Calculated properties

HSE06 run on hexagonal CaVB4 [P6/mmm], in the CaNbB4 lattice finished: calculated VBM–CBM gap = 0.00 eV
r²SCAN run on tetragonal Au2InO4 [I41/a], in the Cu2InO4 lattice finished: calculated VBM–CBM gap = 0.00 eV